| crystal | system | functional | shortest Os–F bond length (central atom to ligand) [Å] | maximum centre-to-ligand Os–F distance [Å] | minimum F-Os-F angle [deg] | largest F–Os–F bond angle [deg] |
|---|---|---|---|---|---|---|
| gaseous OsF3⁻ | quintet, anion of: osmium trifluoride | ωB97X-D3(BJ) | 1.927 | 2.034 | 95 | 171 |